Compound & Symmetry & Case & Theory & Remark & Change in defect formation energy at +2% biaxial strain in the (001) plane for charge state 0 [meV] \\
\hline
ordered Hf$_{0.5}$Zr$_{0.5}$O$_{2}$ & Pc, monoclinic & silicon-silicon pair ($\mathrm{Si_{Hf}}$–$\mathrm{Si_{Hf}}$), ordered alloy, lowest-energy configuration for each charge state & HSE06 hybrid DFT & it may have changed its form; not checked against measurements & -340 \\